Calculated properties

Calculations on Si hopping along O-Si⁴⁺-O at a thick Si(001)/SiO2 interface, model A (around 18: Si-O-Si 136° and 129°) at +5.0% strain with PET-MAD (a learned potential) yield a form. energy w.r.t. the atom in c-Si of 3.59 eV and a migration barrier of 1.56 eV.
Calculations on C hopping along Si⁰-Si³⁺-O at a Si(110)/SiO2 interface, model A (entry 8: Si-Si 2.34 Å, Si-O-Si 134°) at -7.0% strain with PET-MAD (a learned potential) yield a form. energy w.r.t. the atom in c-Si of 0.244 eV and an energy difference for the hop (final minus initial) of 4.44 eV.
With HSE06 (CP2K, on relaxed structures, mesh: 3), we obtain for lithium diffusion via the O–Si⁴⁺–O path around site 28 (∠Si–O–Si = 153° and 134°) in model B of the -1.5%-strained Si(001)/SiO$_{2}$ interface a form. energy w.r.t. the atom in c-Si of -0.872 eV and an energy difference for the hop (final minus initial) of -0.104 eV.
Calculations on the O → Si⁴⁺ → SiH$_{2}$ hop of Al in a-SiO$_{2}$ model A (SiH$_{2}$ on the O site, around 27, Si-O-Si 126°, 129°) with HSE yield a form. energy w.r.t. the atom in c-Si of 1.48 eV, an energy difference for the hop (final minus initial) of 0.651 eV and a migration barrier of 2.06 eV.
Calculations on the Ge hop via Si³⁺-O-Si⁴⁺ at the Si(110)–SiO$_{2}$ interface (model A, crossing site 13, ∠Si-O-Si = 142°, ε = -0.1%) with PET-MAD (a learned potential) yield a form. energy w.r.t. the atom in c-Si of 3.70 eV and a migration barrier of 0.484 eV.
With HSE06 (VASP, on relaxed structures, arrangements: 3), we obtain for the elementary P diffusion step along the O–Si⁴⁺–O linkage around site no. 5 (θ(Si–O–Si) = 129°, 154°) at the model C Si(110)–SiO$_{2}$ interface subjected to +3.0% strain a form. energy w.r.t. the atom in c-Si of 2.85 eV and an energy difference for the hop (final minus initial) of -0.573 eV.
With PET-MAD (a learned potential), we obtain for arsenic diffusion via Si⁰–Si²⁺–O at the -7.5% strained Si(001)/SiO$_{2}$ interface (model A, entry 32, d(Si–Si) = 2.36 Å, ∠Si–O–Si = 142°) a form. energy w.r.t. the atom in c-Si of 3.31 eV and an energy difference for the hop (final minus initial) of 0.818 eV.
Calculations on Pb hopping along Si¹⁺-O-Si⁴⁺ at a Si(110)/SiO2 interface, model A (across 15: Si-O-Si 143°) at -0.1% strain with PET-MAD (a learned potential) yield a form. energy w.r.t. the atom in c-Si of 1.37 eV and an energy difference for the hop (final minus initial) of 2.07 eV.
Calculations on the O–Si⁴⁺–O migration pathway of sulfur around site 10 at the interface between Si(001) and SiO$_{2}$ (model A, Si–O–Si angles of 134° and 118°) with HSE06 (VASP, on a learned potential's structure) yield a form. energy w.r.t. the atom in c-Si of 1.36 eV and a migration barrier of 1.05 eV.
Calculations on the silicon jump along the SiH$_{2}$-Si⁴⁺-O linkage in model A of the interface between (001) silicon and SiO$_{2}$ (SiH$_{2}$ in place of one oxygen atom, around site 19, Si-O-Si bond angles of 144° and 155°) with HSE yield a form. energy w.r.t. the atom in c-Si of 3.68 eV and an energy difference for the hop (final minus initial) of 0.232 eV.
Calculations on iodine diffusion via O-Si⁴⁺-O around site 3 (Si-O-Si bond angles of 115° and 144°) in amorphous SiO$_{2}$ in the presence of an O vacancy with PET-MAD (a learned potential) yield a form. energy w.r.t. the atom in c-Si of -0.359 eV and a migration barrier of 0.447 eV.
With HSE, we obtain for Sb hopping along Si³⁺-Si³⁺-O at a Si(001)/SiO2 interface, model B (entry 2: Si-Si 2.26 Å, Si-O-Si 125°) a form. energy w.r.t. the atom in c-Si of 4.02 eV, an energy difference for the hop (final minus initial) of 0.747 eV and a migration barrier of 1.02 eV.
Calculations on Na hopping along O-Bi(for Si⁴⁺)-CH2(for O) in amorphous SiO2, model D (around 16: Si-O-Si 115° and 123°) with PET-MAD (a learned potential) yield a form. energy w.r.t. the atom in c-Si of -4.53 eV and an energy difference for the hop (final minus initial) of 0.931 eV.
Calculations on As migration along Si¹⁺–O–Sn (Sn on the Si⁴⁺ site) at the Si(110)/SiO$_{2}$ interface (model A, crossing 34, ∠Si–O–Si = 164°) under -2.0% strain with r2SCAN (VASP, on a learned potential's structure, spin orbit: False) yield a form. energy w.r.t. the atom in c-Si of 3.09 eV and an energy difference for the hop (final minus initial) of -0.721 eV.
Calculations on Tl migration along Si¹⁺–O–Si⁴⁺ at the Si(110)/SiO$_{2}$ interface (model A, crossing 33, Si–O–Si angle 160°) under -3.8% strain with PET-MAD (a learned potential) yield a form. energy w.r.t. the atom in c-Si of 0.919 eV and an energy difference for the hop (final minus initial) of 3.47 eV.
With PET-MAD (a learned potential), we obtain for As hopping along NH(for O)-Si⁴⁺-O at a Si(111)/SiO2 interface, model D (around 18: Si-O-Si 138° and 131°) a form. energy w.r.t. the atom in c-Si of 3.88 eV and an energy difference for the hop (final minus initial) of 1.36 eV.